| crystal | symmetry | system | method | remark | result |
|---|---|---|---|---|---|
| monoclinic (P21/c) ZrO2 with Y on 12.5% of the cation sites and compensating vacancies on 3.12% of the O sites, with the dopants clustered on neighbouring sites | - | relaxed lattice, Zr₂₈Y₄O₆₂ simulation cell | r2SCAN+rVV10 | - | mean Bader charge of Y 2.23 e; mean Bader charge of Zr 2.68 e; mean Bader charge of O -1.35 e |
| the first transition state in the aqueous cleavage of the Ga-O bond of Ga(OH)2(H2O)-OGa(OH)2(H2O) (a cluster model of Ga2O3) by HF with H3O⁺ | - | 3 further explicit waters, etchant at 1 mol/L, its parts already together, a path on which the metal first binds the new group; at this point: Ga-F forms | B3LYP-D4/C-PCM | - | Ga-O distance (bond to the leaving group) 1.900 Å; magnitude of the imaginary frequency 68 cm-1; Ga-F distance (forming bond) 2.839 Å; angle between the forming bond and the bond to the leaving group 67 degrees |
| amorphous form of InGaZnO₄ | - | Ga atom (bonded to 4 O; 3.14 Å from the defect) at an O vacancy (charge +2; the missing O was bonded to 3 In and 1 Zn; nearest metals Zn at 1.7 Å, In at 2.2 Å, In at 2.3 Å, Ga at 3.1 Å and Ga at 3.3 Å) | LAK on r2SCAN geometries | such values missed their lab check; a learned potential made the glass; includes a lasting rearrangement of the glass | quadrupole coupling C_Q of ⁷¹Ga 10.4 MHz |
| alpha-Al2O3 | R-3c | N on O's site, in its lowest form at each charge | HSE06 | the spin is unsure; not checked against measurements | relaxation volume (charge +1, Fermi level at the valence band top) 3.7 Å³; relaxation volume (charge +1, Fermi level at the conduction band bottom) 11.9 Å³; slope of the formation energy with tensile biaxial strain in the (001) plane (charge +1, Fermi level at the valence band top) -70 meV/%; slope of the formation energy with tensile strain under uniaxial stress along [100] (charge +1, Fermi level at the valence band top, minimum over orientations) -47 meV/%; slope of the formation energy with tensile strain under uniaxial stress along [100] (charge +1, Fermi level at the valence band top, maximum over orientations) -5 meV/% |
| Hf₃Al₃C₅ | P6₃/mmc | r2SCAN-optimized geometry | LAK | - | mean Fermi velocity 9.13 ×10⁵ m/s |
| solid Zr2(C6H15NSi)2(NMe2)4 (C6H15NSi has SMILES CC(C)(C)[Si](C)(C)[N-2]) | - | crystal of discrete molecules packed in P21/c, 2 f.u. in the primitive cell | PBE0-D4//rev-vdW-DF2 | the same calculation in rev-vdW-DF2 missed its lab check on differences between like compounds; melting and decomposition are ignored; this method overstates metal-organics' vapor pressures, on average over tenfold; a very soft mode may overstate the entropy and pressure | log10 of the vapor pressure in Pa (25 °C) -1.0; log10 of the vapor pressure in Pa (100 °C) 3.3; log10 of the vapor pressure in Pa (150 °C) 5.3; log10 of the vapor pressure in Pa (200 °C) 6.8; sublimation temperature at a vapor pressure of 1 Torr 349 K |
| polar orthorhombic (Pca21) Hf0.5Zr0.5O2 with Al on 6.25% of the cation sites, Y on 6.25% of the cation sites and compensating vacancies on 3.12% of the O sites | - | stress-free, one quasi-random Hf14Zr14Al2Y2O62 cell | LDA | not checked against measurements; uncertain, as one strain is very soft | Hill bulk modulus 203 GPa; Hill shear modulus 63 GPa |
| bare Rh(111) | - | C atom (bonded to 3 H and Si; one of 3 alike) of intact adsorbed SiMe3(OMe), coverage 1.01 per nm² | RPBE ΔSCF on r2SCAN+rVV10 geometries | not checked against measurements | core-level C 1s binding-energy shift (relative to C bonded to 3 H and Si in gaseous SiMe3(OMe), after adding the adsorbate-free surface's work function) -0.96 eV |
| polar orthorhombic (Pca21) Hf₀.₅Zr₀.₅O₂ with Sc on 6.25% of the cation sites and compensating vacancies on 1.56% of the O sites | - | ε_biax = 0%, (001) film, one Hf₁₅Zr₁₅Sc₂O₆₃ SQS, monodomain, axes: 1 long, 3 along P (P = 0 in fluorite) | r²SCAN | not checked against measurements | elastic constant C44 85 GPa; elastic constant C55 81 GPa; elastic constant C66 117 GPa |
| Al on Hf's site in a stack of amorphous HfO2 between TaN(001) electrodes with 4.8 more O per nm² | - | 2.7 Å from the electrode's outer plane at interface 1, at a site bonded to 1 N + 6 O, 8.0×10¹³ per cm² | PBEsol | one site in one model | number of Bader electrons that the electrode gains from the defect -0.37; Bader charge of the Al atom 2.52 e |
| hydroxylated monoclinic HfO2(-111), with 2.3 terminal OH and 2.3 bridging OH per nm² | - | C atom (in C13H17Hf; bonded to H, 2 C and Hf; one of 8 alike) of the adsorbed product of the step O-H* + Hf(MeCp)2Me(OMe) → O-Hf(MeCp)2Me* + MeOH, coverage 0.76 per nm² | r2SCAN ΔSCF on r2SCAN+rVV10 geometries | its lab check passed, but had no case like this; the product may have lower forms | core-level C 1s binding energy (from the vacuum level of the adsorbate-free surface, calibrated to one measured line) 289.50 eV |
| aqueous Y(OH)₂(H₂O)-OY(OH)₂(H₂O) + HF₂⁻ reaction (Y–O cleavage, Y₂O₃ cluster model) | - | pathway with the entering group first bound to the metal, at 1 M etchant with 3 more explicit waters | LC-ωPBE-D3(BJ)/SMD//B3LYP-D4 | this method missed its lab check; the change with temperature is unreliable; the metal has fewer neighbors than in many solids, so may react far more easily than its film; the metal may hold too few waters; ωB97M-V's barriers on metals are below measured ones; forms with a further bridge, which can be much lower, were left out | log10 of the Eyring rate per bond in s⁻¹ (80 °C, 1 mol/L of etchant) 6.7 |
| gas-phase oxygen transfer Rh(acac)(CO) + N2O → RhO(acac)(CO) + N2 | - | acac: acetylacetonate | PW6B95-D3(BJ)//ωB97X-D3(BJ) | the same calculation in ωB97M-V missed its lab check on activation energies; spin-contaminated | activation enthalpy at 298 K (from separated reactants, singlet path) 51.4 kJ/mol |
| perovskite-phase KNbO₃ | - | (001) epilayer, biaxial strain 0%, SG R3m, pseudocubic a ≤ b, single domain, T = 0 K, const. strain | r2SCAN+rVV10 with PBEsol's Born charges and ε∞ | this method missed its lab check; the cell is polar, so this may be a frozen ferroelectric's response; r2SCAN+rVV10 missed a lab check of how strain shifts anatase's soft mode | polarization induced by 1 MV/cm (normal to the film, in the softer sense) 4.50 μC/cm²; energy density stored at 1 MV/cm (normal to the film, in the softer sense) 2.43 J/cm³ |
| regular Ga–O bond near the interface between amorphous In₃GaZn₂O₈ and amorphous Al₂O₃ on top of it | - | 0.4 Å into the amorphous Al2O3 from interface 1, total charge 0, reaction: Ga-O + HF → Ga-F + H-O | RPBE + transition-state theory with a kT/h prefactor | one path at one site in one model; no saddle lies above both ends; not checked against measurements | log10 of the zero-point-corrected forward rate per second (at 125 °C) 8.1; log10 of the zero-point-corrected forward rate per second (at 400 °C) 10.3 |
| gas-phase dissociation WCpH⁻ → WH + Cp⁻ | - | - | ωB97M-V//ωB97X-D3(BJ) | not checked against measurements | dissociation energy at 0 K 3.12 eV |